DFT results

With r²SCAN, we obtain for the (0001) surface of K2Zr6C3O6 [P-31m] a surface energy per unit area of 0.40 J/m^2.

With GGA-PBEsol, we obtain for MgBi₂O₄ [#130] a magnetization M of 0.00 μ_B/atom.